Calculated properties

formula & symmetry & system & method & remark & result \\
\hline
Pd5MnSi & P4/mmm & - & r2SCAN+rVV10 & the magnetic order is undecided & largest atomic moment 4.17 μB; magnetisation 0.00 T; size of the spin polarisation at Fermi level 0.00 %; lead of parallel spins over the best other order 0.0 meV per magnetic atom \\
Sc4O & Cmce & - & r2SCAN meta-GGA & the magnetic order is undecided & largest atomic moment 0.23 μB; magnetisation 0.30 T; size of the spin polarisation at Fermi level 50 %; lead of parallel spins over the best other order 3 meV per magnetic atom \\
TaNiO4 & I4_1md & - & r2SCAN meta-GGA & - & density 7.93 g/cm³; energy above competing phases 55 meV/atom; cohesive energy 6.19 eV/atom \\
W5Li7O16 & P-1 & - & r2SCAN+U & - & density 6.58 g/cm³; energy above competing phases 97 meV/atom \\
Ni2La2O5 & C2/c & (021) slab & r2SCAN meta-GGA & - & surface energy 1.24 J/m² \\
Mn3P2O8 & P2_1/c & - & HSE06 hybrid DFT & - & computed band gap 4.77 eV \\
Ag4TeO5 & C2/c & - & r2SCAN meta-GGA & - & volume 13.7 Å³ per atom \\
Cu10Hf7 & Cmce & (001) slab & r2SCAN meta-GGA & - & surface energy 2.03 J/m² \\